Simulation summary

[r²SCAN+rVV10] Zr₂Al₂O₇ (amorphous), reaction Zr-O + H2 → Zr-H + H-O of one molecule with one Zr-O bond, at one 2 Å bond picked for a low product, with the attacked Zr bonded to 6 O, and the leaving O to 3 Zr at angles of 103° and 126° to the bond, at the transition state (remark: a learned potential made the glass; other bonds change too; the attacked bond doesn't fully break): imaginary frequency (rest of the glass fixed) = 930 cm⁻¹, d(Zr–O) between the attacked and leaving atoms = 2.12 angstrom, interatomic distance from the attacked Zr center to the attacking H of the reacting molecule = 2.15 angstrom, internuclear distance r between the attacking and transferred H atoms of the molecule = 1.02 angstrom, distance between the leaving O and the transferred H = 1.24 angstrom
[r²SCAN+rVV10] hydrogenated amorphous silicon carbide (a-SiC:H, 42 at.% H, Si₄₀C₄₄H₆₀ cell), reaction Si-C + CH3OH → Si-OCH3 + H-C of one molecule with one Si-C bond, at one 1.89 Å bond picked for a low product, with the attacked Si bonded to 4 C, and the leaving C to 1 H and 3 Si at angles of 84°, 113° and 116° to the bond, at the transition state (remark: the glass is a bond-switching model): imaginary frequency (rest of the glass fixed) = 316 cm⁻¹, d(Si–C) between the attacked and leaving atoms = 2.46 angstrom, distance from the molecule-derived O to the attacked Si site = 1.94 angstrom, separation of the migrating hydrogen from the molecule-derived oxygen = 1.01 angstrom, distance between the leaving C and the transferred H = 1.92 angstrom